wurtzite aluminum nitride, Al-site Ni (NiAl), charge -1, spin 1, about Cs symmetry, nucleus: N with 3 Al at 1.83 to 1.86 Å and 1 Ni at 2.01 Å, 2.01 Å from the atom with the most spin, mean of 2 alike
functional: HSE06
net p-electron spin within the atom's projector augmented-wave sphere: 0.035 electrons

bare Ta(110), C atom (bonded to H and 2 C, and to 2 Ta of the surface) of intact adsorbed hexafluoroacetylacetone (enol), coverage 0.81 per nm²
functional: PBEsol ΔSCF on r2SCAN+rVV10 geometries
remark: its lab check passed, but had no case like this
C 1s core-level binding energy (CLBE, Fermi-level reference, aligned to one measured peak): 284.59 eV

the reaction OC(O)CC(O)O* → OC(O)CCO* + O* on Ir(100)
functional: optB88-vdW//rev-vdW-DF2
remark: the same calculation in rev-vdW-DF2 missed its lab check; the saddle has no imaginary mode on a rigid slab
intrinsic activation energy of the surface step, from the adsorbed reactant: 0.73 eV

chlorinated α-Al2O3(0001), with 5.1 terminal Cl and 5.1 bridging OH per nm², recoil ejection of OH from the surface, center-of-mass impulse on OH along the outward normal, with its O atom 2.63 Å below the highest atom and 3 O-Al bonds to the substrate, cell area 1.37 nm², T = 0 K
functional: HSE06 on r2SCAN geometries
remark: not checked against measurements
frozen-fragment dissociation energy for loss of neutral OH: 6.76 eV

hexagonal La2O3 (P-3m1), Cr on La's site, charge -1, spin 2, about C1 symmetry
functional: HSE06
summed spin population Σρ(Cr): 3.73 electrons
summed spin population Σρ(La): 0.05 electrons
summed spin population Σρ(O): 0.22 electrons

hydroxylated (101) face of α-cristobalite SiO₂ with 4.9 OH nm⁻² present as single silanols, band of the bend of OH bonded to Si (mixed with the Si-O stretch of OH bonded to Si; one mode per cell) at the reacting site before the step O-Hf(OMe)3* → O-HfH(OMe)2* + H2C=O (earlier: Hf(OMe)4 monomer binds at O-H and loses OMe as MeOH), supercell cross-section 1.6 nm²
functional: r2SCAN+rVV10
remark: such values missed their lab check in r2SCAN+rVV10
harmonic vibrational frequency: 900 cm⁻¹

Al₃Pd₂ (#164), (101̄0)-oriented surface, D513 structure, 18.2 Å slab, cut between atomic planes 1.22 Å apart, with Al outermost on one side and Pd and Al on the other, reconstructed in a cell of 5.16 × 8.43 Å, on the side cut with Pd and Al outermost, for the Pd atom 1.08 Å below the outermost atom
functional: r²SCAN
partial charge from Bader analysis: -2.39 e
shortest Pd-Al interatomic distance: 2.511 Å

amorphous Ga-Zn mixed oxide with a molar Ga-to-Zn ratio of 1:2, O atom (neighbours Zn at 1.83 Å (which has 3 O), Zn at 1.90 Å (4 O), Zn at 1.98 Å (4 O); 2.98 Å from the defect) at an O vacancy (charge +2; the missing O was bonded to 4 Zn; nearest metals Zn at 1.9 Å, Zn at 2.1 Å, Zn at 2.4 Å, Zn at 3.0 Å and Zn at 3.3 Å), smeared by 1 eV, energy axis anchored to the peak position measured for ZnO
functional: LAK with a full core hole on r2SCAN geometries
remark: such values missed their lab check; a learned potential made the glass
E_onset (O K-edge, σ = 0.25 Mb): 530.96 eV
centroid energy of the O K-edge absorption spectrum between 528 and 548 eV: 538.57 eV
energy of the 1st of 4 peaks in the oxygen K-edge X-ray absorption spectrum: 534.0 eV
position of the 2nd of 4 oxygen K-edge absorption peaks: 536.1 eV
O K-edge XANES peak position (peak 3 of 4): 542.0 eV
position of the 4th of 4 absorption peaks at the O K edge: 545.6 eV